Calculated properties

trigonal ScY₃C₂Se₂(112̄0) surface [P3m1], 7.3 Å film
functional: DFT (PBEsol)
EA: 2.7 eV

hexagonal AuCaP(112̄0) surface [P6₃/mmc], 4.2 Å film
functional: mBEEF
EA: 3.4 eV

monoclinic MoWS₃Te [Pm], 2D form, 1 layer
functional: r2SCAN+D3(BJ)
remark: doubtful
EA: 3.6 eV

tetragonal AuAgFr₂Cl₆(100) surface [I4/mmm], 14.5 Å film
functional: DFT (r2SCAN)
EA: 5.3 eV

monoclinic SbSe₂ [C2/m], 2D form, 2 layers
functional: HSE06+D3
EA: 3.9 eV

SrHI, S substituting for I in a sheet, 1 in 8
functional: DFT (r2SCAN)
remark: doubtful
EA: 5.9 eV

orthorhombic CuRbO₂(100) surface [Cmcm], 12.1 Å film
functional: DFT (PBEsol)
EA: 3.3 eV

monoclinic BiCaO₃(010) surface [P2₁/c], 12.0 Å film
functional: hybrid DFT (HSE06)
EA: 3.1 eV

rhombohedral uranium difluoride dioxide [R3̄m], 2D form, 1 layer
functional: LDA+SOC
EA: 7.1 eV

monoclinic InScS₃ [P2₁/m], 2D form, 1 layer
functional: HSE06+D3
EA: 4.1 eV

orthorhombic ordered In₀.₅Ga₀.₅Se [Pmm2], 2D form, 2 layers
functional: rVV10
EA: 4.8 eV

rhombohedral TlAsTe₂(112̄0) surface [R3m], 8.3 Å film
functional: DFT (r2SCAN)
EA: 3.8 eV

orthorhombic Zn₄HgS₃Se₂(010) surface [Imm2], 7.9 Å film
functional: DFT (r2SCAN)
EA: 4.1 eV

orthorhombic CuCaO₂(001) surface [Cmcm], 3.8 Å film
functional: DFT (r2SCAN)
EA: 4.1 eV

Pb5S3Se2 [C2/m], (100) surface, 12.2 Å film
functional: HSEsol+SOC
EA: 4.2 eV

monoclinic Zn₂Fr₂Te₃(010) surface [C2/m], 4.5 Å film
functional: hybrid DFT (HSE06)
remark: doubtful: the cells may differ in a second way, such as a distortion that only some of them made, so their differences needn't come from the stated change
EA: 2.0 eV

Y3Sc2InN6 [Cmmm], (010) surface, 21.3 Å film
functional: HSEsol
EA: 2.7 eV

orthorhombic Au₂SrSiSe₄(100) surface [I222], 9.8 Å film
functional: r2SCAN+D4
EA: 3.5 eV

orthorhombic ordered BaSe₀.₅Te₀.₅(001) surface [Pmmn], 9.6 Å film
functional: TASK
EA: 1.3 eV

LiCl [P42/mnm], (101) surface, 10.1 Å film
functional: DFT (r2SCAN)
EA: 1.3 eV

Sn₂SrSe₃, (010)-cut slab, about 11 Å thick (on the ordered crystal's own axes), with Te for the outermost Se
functional: mTASK
EA: 2.9 eV

monoclinic Nb₂Fe₂O₇(010) surface [C2/m], 12.1 Å film
functional: hybrid DFT (HSE06)
remark: doubtful: this k-mesh is coarse for a metal
EA: 3.5 eV

orthorhombic BaTeI(010) surface [Immm], 13.0 Å film
functional: DFT (r2SCAN)
EA: 3.3 eV

orthorhombic germanium disulphide(010) surface [Fdd2], 15.0 Å film
functional: DFT (PBEsol)
EA: 4.5 eV